Simulation summary

crystal & symmetry & system & method & γ_surf [J m⁻²] \\
\hline
BiInTe & No. 62 & (100) surface plane, terminated by InTe over Bi & r²SCAN+rVV10 & 0.5 \\
W3CoB3 & No. 63 & (100) surface plane, terminated by W3CoB3 over W3CoB3 & r²SCAN & 4.3 \\
LiAlSi2O6 & No. 15 & (110) surface plane, terminated by O over AlO & r²SCAN & 0.9 \\
Sr3(AsO4)2 & No. 166 & (10-11) surface plane, terminated by half a layer of Sr over Sr and O & r²SCAN & 0.8 \\
ZnSeO3 & Pbca & (010) surface, ending in O over Se & r²SCAN & 0.5 \\
Sr2ZnBiP & No. 11 & (10-1) surface plane, terminated by Bi over Sr & r²SCAN+rVV10 & 0.6 \\
Ba5B4O10F2 & No. 15 & (10-1) surface plane, terminated by Ba over O & r²SCAN & 0.6 \\
La5Bi3 & No. 193 & (0001) surface plane, terminated by half a layer of La over La3Bi3 & r²SCAN+rVV10 & 0.9 \\
Sr5Bi3 & No. 193 & (0001) surface plane, terminated by half a layer of Sr over Sr3Bi3 & r²SCAN+rVV10 & 0.6 \\
Sr2In2O5 & No. 12 & (100) surface plane, terminated by O over SrO & r²SCAN & 0.7 \\
Ca2Ni4ZnP3 & P-4m2 & (112) surface, ending in NiP over Ca2Ni2ZnP & r²SCAN & 1.1 \\
Nb2NiAl3 & No. 194 & (10-10) surface plane, terminated by Nb2Al over 2 Al & r²SCAN & 2.3 \\